{"compound": "SiOCH model surface of methylated a-SiO2 (2.8 Si-CH3/nm², 1.4 OH/nm²)", "system": "reaction Ru(tmm)(CO)3 → Ru(tmm)(CO)2* + CO (Ru(tmm)(CO)3 = tricarbonyl(trimethylenemethane)ruthenium) at a full inhibitor layer of HCOOH (bound by HCOOH + OH* → CHO2* + H2O; 1.4 per nm²), less one molecule per cell,, 10 Pa gas pressure, 1.45 nm² cell", "method": "transition-state theory on rev-vdW-DF2//r2SCAN+rVV10", "remark": "not checked against measurements; one patch of a glass that a learned potential made; the slab may have a lower form; with estimated vibrations", "Arrhenius activation energy for desorption of the gaseous product at 250 °C [eV]": 0.17, "log10(k_des/s⁻¹) of the gaseous product at 250 °C": 12.3}